At the r²SCAN level, hexagonal MnNi3 [P63/mmc] shows a lightness in the CIE L*a*b* color space of 81, an a* (CIELAB colour) of 0.00, a CIELAB b* of 1 and a CIELAB chroma of 1.